According to r²SCAN+D3(BJ), PtNO2F6 (Cmmm) has a V/N of 12.7 Å³/atom.

At the DFT (PBEsol) level, trigonal V<sub>6</sub>N (P-31m, trigonal) (remark: without LO-TO splitting) shows a highest phonon wavenumber at q = 0 (without LO–TO splitting) of 696 cm⁻¹.

At the r2SCAN meta-GGA level, orthorhombic Al<sub>5</sub>P<sub>3</sub>Se<sub>3</sub> (Pmm2, orthorhombic) shows a formation energy from the elements of -0.86 eV atom⁻¹.

At the r2SCAN meta-GGA level, rhombohedral CsBaBr<sub>3</sub> (R-3c, rhombohedral) (on the lattice of CsPbBr3) shows a calculated E<sub>gap</sub> of 5.23 eV.